Computed values

1. wz-GaN with a cation-site Nd concentration of 33.3%, zero stress, one Ga32Nd16N48 special quasirandom structure (SQS): r2SCAN+rVV10 (remark: not checked against measurements) clamped static relative permittivity perpendicular to the c axis 13.71, static dielectric constant along c at fixed strain 16.50
2. (Na, B)-codoped w-ZnO with Na on 25% and B on 25% of cation sites, zero stress, one Zn24Na12B12O48 special quasirandom structure (SQS): r2SCAN+rVV10 (remark: not checked against measurements) clamped static relative permittivity perpendicular to the c axis 9.44, static dielectric constant along c at fixed strain 8.28
3. wurtzite GaN with Li on 16.7% of the cation sites and Ta on 16.7% of the cation sites, stress-free, one quasi-random Ga32Li8Ta8N48 cell: r2SCAN meta-GGA (remark: not checked against measurements) clamped static relative permittivity perpendicular to the c axis 12.22, static dielectric constant along c at fixed strain 16.65
4. wurtzite ZnO with Na on 16.7% of the cation sites and In on 16.7% of the cation sites, stress-free, one quasi-random Zn32Na8In8O48 cell: r2SCAN+rVV10 (remark: not checked against measurements; the gap is narrow, which makes responses unsure) clamped static relative permittivity perpendicular to the c axis 10.10, static dielectric constant along c at fixed strain 11.10